Calculated properties

HSE06 hybrid DFT gives S vacancy in MgMo3S4 (space group P-1) (site 2i at 0.4 0.21 0.14) a trap level Et − Ev (0/-1) of 1.39 eV and a trap depth Ec − Et (0/-1) of 0.50 eV.
r2SCAN with HSE06 band edges gives H in an interstitial position in triclinic Cu₃Ag₃P₂S₈ (space group P1) a trap level Et − Ev (+1/-1) of 1.22 eV and a trap depth Ec − Et (+1/-1) of 1.11 eV.
HSE06 hybrid DFT predicts that Na on Zn's site in ZnInGaO4 (space group R3m) (remark: further charges may be stable) has a trap level Et − Ev (+1/0) of 0.24 eV, a trap depth Ec − Et (+1/0) of 2.80 eV, a trap level Et − Ev (0/-1) of 0.63 eV and a trap depth Ec − Et (0/-1) of 2.41 eV.
DD-RSH-CAM predicts that substitutional La on the Sr site in cubic TaCoSr₂O₆ (space group Fm-3m) (remark: further charges may be stable) has a trap level Et − Ev (+1/0) of 3.16 eV and a trap depth Ec − Et (+1/0) of 2.51 eV.
r2SCAN with HSE06 band edges gives substitutional K on the Ba site in benitoite-type BaSi₄O₉ (remark: further charges may be stable) a trap level Et − Ev (0/-1) of 1.28 eV and a trap depth Ec − Et (0/-1) of 4.90 eV.
DD-RSH-CAM gives a Nb vacancy in Aurivillius-phase Nb₂Bi₂SrO₉ (space group Cmc2₁) a trap level Et − Ev (+1/0) of 1.44 eV, a trap depth Ec − Et (+1/0) of 2.90 eV, a trap level Et − Ev (0/-1) of 1.72 eV, a trap depth Ec − Et (0/-1) of 2.62 eV, a trap level Et − Ev (-1/-2) of 2.38 eV and a trap depth Ec − Et (-1/-2) of 1.96 eV.
r2SCAN+rVV10 with HSE06 band edges predicts that a Cd vacancy in hexagonal CdS has a trap level Et − Ev (+2/0) of 0.64 eV, a trap depth Ec − Et (+2/0) of 1.59 eV, a trap level Et − Ev (-1/-2) of 1.10 eV and a trap depth Ec − Et (-1/-2) of 1.13 eV.
r2SCAN with HSE06 band edges gives S on N's site in α-NaFeO2-type SrHfN2 (space group R-3m) a trap level Et − Ev (+1/0) of 1.19 eV and a trap depth Ec − Et (+1/0) of 0.00 eV.
PBE0 predicts that the C-Cu pair (C_O–Cuᵢ) in monoclinic HfO₂ (remark: C_O–Cu_i(+7) may not be converged; C_O–Cu_i(+5) may not be converged; a level of C_O–Cu_i may be missing) has a trap level Et − Ev (+7/+5) of 2.28 eV.
HSE06 hybrid DFT predicts that Ti on Al's site in kyanite (Al2SiO5) (space group P-1) (site 2i at 0.45 0.7 0.7) has a trap level Et − Ev (+1/0) of 3.41 eV, a trap depth Ec − Et (+1/0) of 4.31 eV, a trap level Et − Ev (0/-1) of 6.03 eV and a trap depth Ec − Et (0/-1) of 1.69 eV.
r2SCAN with HSE06 band edges predicts that antisite Si on the S sublattice in olivine-type Mg₂SiS₄ (site 8d at 0.17 0.52 0.25) (remark: further charges may be stable) has a trap level Et − Ev (+4/+2) of 0.60 eV, a trap depth Ec − Et (+4/+2) of 3.43 eV, a trap level Et − Ev (+2/+1) of 1.52 eV, a trap depth Ec − Et (+2/+1) of 2.51 eV, a trap level Et − Ev (+1/0) of 2.04 eV and a trap depth Ec − Et (+1/0) of 1.99 eV.
HSE06 hybrid DFT gives substitutional Tb on the Ag site in triclinic W₂Ag₂O₇ (space group P-1) (site 2i at 0.22 0.83 0.54) (remark: further charges may be stable; 4f levels left out) a trap level Et − Ev (+2/0) of 2.23 eV and a trap depth Ec − Et (+2/0) of 0.62 eV.